Simulation summary

amorphous SiO$_2$ with 4.1 OH/nm², (cyclopentadienyl)tris(dimethylamido)hafnium adsorbed on a full inhibitor layer of trimethoxy(phenyl)silane (bound by SiPh(OMe)3 + H* → SiC8H11O2* + CH4O; 2.1 per nm²), less one molecule per cell,, 1.45 nm² cell, gas at 10 Pa by transition-state theory on ωB97M-V//r2SCAN+rVV10 (remark: not checked against measurements; one patch of a glass that a learned potential made; the reference layer relaxed to a lower form; the slab has a lower form; with estimated vibrations) -> base-10 logarithm of the equilibrium fractional coverage of the intact adsorbate at 250 °C, without reactions -4.6
SrRu2P2 in I4/mmm, r2SCAN structure by r²SCAN -> mean Fermi velocity v$_F$ 6.01 ×10⁵ m/s
Co substituting for Si at the Σ5 (310)[001] symmetric tilt grain boundary in fluorite CoSi2, one antisite atom per 0.89 nm² by GGA-PBEsol (remark: not checked against measurements; the fracture surfaces are metastable) -> Rice-Wang change in reversible work of separation per antisite atom (negative if embrittling), with no redistribution of the antisite atom after cleavage -0.51 eV
InAs in F$\bar{4}$3m, 90° Shockley partial dislocation, Burgers vector 1/6⟨112⟩, line along ⟨110⟩, glide plane (111), core structure: glide set, with the single-period reconstruction, dipole array with cores 21 Å apart by LAK on r2SCAN geometries (remark: not checked against measurements; a filled level lies in the conduction band, which a lone core would probably empty) -> average line energy of the As- and In-terminated dislocation cores, sum of core, elastic strain and fault terms 0.492 eV/Å
bare W(110), reaction [C5H14NSi]* + MoCp2H2 → H* + [C5H14NSi]MoH(C5H5)2* (MoCp2H2 = bis(cyclopentadienyl)dihydridomolybdenum) at a full inhibitor layer of (dimethylamino)trimethylsilane (bound by SiMe3(NMe2) → SiC5H14N* + ½ H2; 2.0 per nm²), 1.48 nm² cell by r2SCAN+rVV10 (remark: not checked against measurements; a structure isn't fully relaxed; from a constrained structure, not a true saddle) -> E$_{TS}$ relative to the separated reactants 3.65 eV, E$_a$ from the adsorbed state 4.27 eV
model 2 of the SiO$_2$/Si$_3$N$_4$ interface, Si atom (bonded to 3 N at 1.71 to 1.75 Å and 1 Si at 2.33 Å; 0.0 Å from the defect's centre; 5.4 Å into the amorphous Si3N4 from the interface) at a Si dangling bond (backed by three N) (charge -1; 5.4 Å into the amorphous Si3N4 from the interface) in a stack by r2SCAN ΔSCF on HSE06 geometries (remark: atoms' shifts narrowly missed their lab check; one small model of the interface; the defect has rebonded away from its first site; the frozen core made Si's shifts 12% too large in test molecules; not converged with the cell's size) -> Si 2p core-level shift with respect to the mean binding energy in the interior of a-Si$_3$N$_4$ without the defect -1.19 eV
intermediate formed when Al(CH$_3$)$_2$Cl undergoes gas-phase ligand exchange with AlI$_3$ to yield Al(CH$_3$)ClI and Al(CH$_3$)I$_2$, singlet, with both the old and the new bonds by ωB97X-D3(BJ) -> S$_{rel}$ (298 K, 1 bar, separated reactants as zero) -187.0 J/(mol K), bond length d_Al–Al of the additional intermolecular bond between the reactants 2.80 angstrom, Mayer bond index of the additional Al–Al bond between the reactant fragments 0.17, Hirshfeld fragment charge (first reactant) 0.00 e
H-terminated Si(100)-(2×1) (one H per dimer atom), band of the Si-Cl stretch of Cl bonded to Si (mixed with the motion of the slab's own bonds; one mode per cell) at the reacting site after the step Si-H* + HfCl4 → Si-Cl* + HfHCl3, 1.2 nm² cell by r2SCAN+rVV10 (remark: the product may have lower forms) -> ω$_{harm}$ 523 cm^-1
4H-SiC in P6$_3$mc, O incorporated on the C sublattice paired with the H interstitial ($\mathrm{O_{C}}$–$\mathrm{H_{i}}$), 4H polytype, charge +1, C1 symmetry, atom: the defect's H, with 2 Si as neighbours by r²SCAN (remark: the structure may be metastable in r2SCAN) -> Einstein frequency along the stiffest axis (all other atoms fixed) 2183 cm^-1, single-atom vibrational frequency along the axis of intermediate stiffness with all other atoms frozen 1019 cm^-1, single-atom vibrational frequency in the softest direction with all other atoms frozen 907 cm^-1
aminated (001)-oriented monoclinic HfO$_2$ with surface densities of 3.8 nm⁻² for bridging NH$_2$ and 3.8 nm⁻² for bridging OH, surface N atom (bonded to 3 H and Hf; donating 2 H bonds to O; 0.9 Å above the adsorbate-free surface's top heavy atom) beside reacted acetic acid (split into C2H3O2 (on Hf) and H (on N)), coverage 0.95 per nm² by PBEsol ΔSCF on r2SCAN+rVV10 geometries (remark: its lab check passed, but had no case like this; the surface is metastable, as it has a lower form; other products may be lower) -> N 1s XPS binding energy referred to the vacuum level of the surface before adsorption and calibrated to a single measured peak 404.20 eV
aluminum on gallium's site with extra fluorine near the interface of amorphous SiO$_2$ on amorphous InGaZnO$_4$, model 2, 6.4 Å into the amorphous InGaZnO4 from interface 1 by HSE (remark: one site in one model; the passivant doesn't stay bonded at the defect; not checked against measurements) -> energy to release F to an interstitial site 7.0 Å into amorphous InGaZnO$_4$, Fermi level at the CBM of amorphous InGaZnO$_4$ 0.03 eV
gaseous SbI3, name: antimony triiodide by ωB97X-D3(BJ) -> zero-point energy E$_{ZP}$ 0.054 eV
alpha-Al2O3 in R-3c, Cu on Al's site, neutral, 2 unpaired electrons, 1e20 defects/cm³ by HSE06 (partly with r2SCAN force constants) + T-matrix and Boltzmann transport (remark: the same calculation in r2SCAN missed its lab check; leaves out scattering by the defect's spin or reorientation) -> mode-averaged phonon-defect scattering rate at 2 THz with only the interatomic force constants (IFCs) perturbed 0.045 ns⁻¹, mode-averaged phonon-defect scattering rate at 3 THz with only the interatomic force constants (IFCs) perturbed 0.25 ns⁻¹, mode-averaged phonon-defect scattering rate at 4 THz with only the interatomic force constants (IFCs) perturbed 0.82 ns⁻¹, mode-averaged phonon-defect scattering rate at 6 THz with only the interatomic force constants (IFCs) perturbed 5.0 ns⁻¹, mode-averaged phonon-defect scattering rate at 8 THz with only the interatomic force constants (IFCs) perturbed 14 ns⁻¹, mode-averaged phonon-defect scattering rate at 12 THz with only the interatomic force constants (IFCs) perturbed 30 ns⁻¹
the reaction N2H4* → 2 NH2* on Mo(110) precovered with 8.0 O per nm², 1.12 nm² cell by rev-vdW-DF2 (remark: not checked against measurements) -> reaction energy with each species adsorbed separately -2.21 eV
isolated slab with 2 metal-atom layers built from bulk ferroelectric Pca21 ZrO$_2$ in the (111) orientation, polar axis c, with 1 × (OH⁻ added on the positive face and H⁺ added on the negative face) per 46 Å² cell by HSE06 on r2SCAN+rVV10 geometries (remark: not checked against measurements; sensitive to the arrangement of H; the k-mesh can miss a band edge) -> ionisation potential at the positive polar surface 7.26 eV, ionization energy (IE) at the face with negative polarization charge 6.92 eV, P+ surface electron affinity 2.14 eV, χ (P⁻ surface) 1.79 eV, calculated bandgap energy (counting any surface states) 5.12 eV
the Σ3 (111)[1-10] symmetric tilt grain boundary in rock-salt HfN by r²SCAN -> minimum Hf-Hf distance 3.18 angstrom, smallest distance between an hafnium atom and any nitrogen atom 2.24 angstrom, minimum N-N distance 2.79 angstrom
Cu in Fm$\bar{3}$m, Cu-site Ru impurity at the edge dislocation (b = 1/2⟨110⟩), Burgers vector 1/2⟨110⟩, line along ⟨112⟩, glide plane (111), one defect per 8.7 Å of line by r2SCAN on PBEsol geometries (remark: this method missed its lab check) -> defect–dislocation binding energy, positive for attraction 0.07 eV
gas-phase reaction ZrCpCl3 → ZrCpCl2 + Cl by optB88-vdW//PBE0-D3(BJ) (remark: not checked against measurements) -> enthalpy of reaction at 298 K 463.1 kJ mol⁻¹
the gas-phase dissociative ionization e⁻ + FeCl(CO) → Fe(CO) + Cl⁺ + 2 e⁻ by r2SCAN-D4//ωB97X-D3(BJ) (remark: not checked against measurements; a ground state's spin is unsure) -> thermochemical threshold at 0 K 17.89 eV
zinc-blende ZnS in F-43m, Sn on Zn's site, net spin 1 μB at charge +1 and 0 μB at charge 0 by HISS -> generalized coordinate change ΔQ, charge states +1/0 4.04 amu^½ Å, largest single-atom relaxation between charge states +1 and 0 0.23 angstrom
the reaction cyclo[CH(O)CHCHCHCH]* → CHCHCHCHCHO* on Ru(0001) by harmonic transition-state theory on r2SCAN+rVV10//rev-vdW-DF2 (remark: the same calculation in rev-vdW-DF2 missed its lab check on barriers) -> base-10 logarithm of the forward reaction rate constant in s⁻¹ at 200 °C 7.0, base-10 logarithm of the forward reaction rate constant in s⁻¹ at 300 °C 8.0, base-10 logarithm of the forward reaction rate constant in s⁻¹ at 400 °C 8.8, log10(k$_{rev}$/s⁻¹) at 300 °C 1.2
adsorbate-free Ru(0001) against non-crystalline Si$_3$N$_4$ with 4.3 NH$_2$ and 4.3 NH per square nanometre, initial uptake of bis(ethylcyclopentadienyl)ruthenium after the inhibitor acetic acid (100 Pa; a layer with a one-molecule gap in each cell wherever it stays), precursor at 10 Pa by transition-state theory on optB88-vdW//r2SCAN+rVV10 (no better than guessing on published processes) (remark: r2SCAN+rVV10 missed its lab check on sticking probabilities; first steps on ideal surfaces, not a film's selectivity; one patch of a glass that a learned potential made; the slab has a lower form; this approach missed its lab check on selectivity; uptake on Ru(0001) is rough; uptake on Si3N4 is rough) -> log10 of the uptake selectivity for Ru(0001) over Si$_3$N$_4$ (ratio of rates) at 150 °C 18.2, log10 of the uptake selectivity for Ru(0001) over Si$_3$N$_4$ (ratio of rates) at 250 °C 14.4, log10 of the uptake selectivity for Ru(0001) over Si$_3$N$_4$ (ratio of rates) at 350 °C 12.1
the gas-phase reaction CH3N(CH3)CHCH2 → CH3N(CH2)CHCH2 + H by ωB97M(2)//PBE0-D3(BJ) (remark: not checked against measurements) -> enthalpy of reaction at 298 K 380.0 kJ mol⁻¹
HI adsorbed on Si-terminated TaSi2(10-12) precovered with 6.5 I per nm², 1.53 nm² cell by optB88-vdW//rev-vdW-DF2 (remark: the same calculation in rev-vdW-DF2 missed its lab check on clean surfaces; the surface itself rearranges; an adsorbed state may be short-lived; the search may have missed a lower arrangement of the layer) -> adsorption energy ΔE$_{ads}$ (exothermic negative) -0.31 eV, coverage-induced change in adsorption energy from the clean surface (positive if weaker) 0.07 eV